Computed values

TaVO5 in Pmc21 by r2SCAN → energy of formation -2.7 eV per atom
monoclinic RuCu2O2F4 in C2/m, No. 12 by PBEsol → onset of strong absorption (10 per μm) 0.792 eV, reflectance at 589 nm 71.88 %, refractive index at 589 nm 0.350, extinction coefficient at 589 nm 1.775, refractive index at 193 nm 1.618, extinction coefficient at 193 nm 0.317